Calculated properties

We ran HSE06 on neutral Pt on the Mo site (PtMo) (site 1 of 4) in monoclinic Ag1 Mo9 Pt2 (#10) (24-atom cell, μ_i = μ_i(pure element)) (remark: doubtful: it includes the strain energy of another functional's geometry) and found that its ΔE_f is -0.9 eV. When the neutral Ge vacancy (VGe) (site 11 of 13) in monoclinic Ge13 Si1 Sn2 (#8) (32-atom cell, μ_i = μ_i(pure element)) is calculated with AM05 (remark: doubtful: it includes the strain energy of another functional's geometry), the ΔE_f is 1.5 eV. We ran r²SCAN+SOC on a neutral Te interstitial (Te_i) in rhombohedral Cd6 Mg1 Se6 Te1 (#160) (42-atom cell, μ_i = μ_i(pure element)) (remark: doubtful: it includes the strain energy of another functional's geometry) and found that its ΔE_f is 2.0 eV. We ran PBEsol+D3(BJ) on the neutral Li vacancy (VLi) in trigonal Li1 Lu1 Te2 (#164) (36-atom cell, μ_i = μ_i(pure element)) (remark: doubtful: it includes the strain energy of another functional's geometry) and found that its ΔE_f is 2.4 eV. We ran PBEsol on the neutral Ga vacancy (VGa) in cubic Ga1 Hf1 Mg1 Rh1 (#216) (32-atom cell, μ_i = μ_i(pure element)) and found that its ΔE_f is 1.3 eV. When neutral H in an interstitial position (H_i) in cubic In6 Zr1 (#225) (28-site supercell, μ_In at the In-rich limit) is calculated with PET-OMAD-S (machine-learned potential) (remark: doubtful), the ΔE_f is 0.5 eV. We ran r²SCAN+rVV10 on a neutral Ni vacancy in CaFe2Ni3 (P6/mmm) (36-atom cell, from the pure elements) and found that its ΔE_f is 2.0 eV. We ran PET-OMAD-S (machine-learned potential) on the neutral Cu vacancy (VCu) in cubic Cu3 P1 S4 (#215) (32-atom cell, μ_i = μ_i(pure element)) and found that its ΔE_f is 0.3 eV.